Computed values

r2SCAN run on HoNiSn (#62) finished: ħω_p = 3.56 eV, rms band velocity at the Fermi level = 4.32 ×10⁵ m/s, ρ0 × λ = 17.7 ×10⁻¹⁶ Ω m², ħω_p,min = 3.16 eV, maximum plasma frequency = 4.24 eV, ρλ product along the best axis = 12.1 ×10⁻¹⁶ Ω m²
r2SCAN run on Zr8Co2IrCu (#21), 193Ir Mössbauer spectrum finished: Ir isomer shift relative to Ir metal = 2.78 mm/s